Simulation summary

| compound | symmetry | system | method | result |
|---|---|---|---|---|
| cubic NaAg3S2 | Fd-3m | - | r2SCAN | isochoric specific heat at 298 K 0.348 J/(g K) |
| Sr5SnSe6 | C2/m | electrons | HSE06+SOC | Seebeck coefficient at 300 K (doping 1e+18 per cm³) -491 μV/K; Seebeck coefficient at 300 K (doping 1e+19 per cm³) -295 μV/K; Seebeck coefficient at 300 K (doping 1e+20 per cm³) -121 μV/K; Seebeck coefficient at 300 K (doping 1e+21 per cm³) -26 μV/K |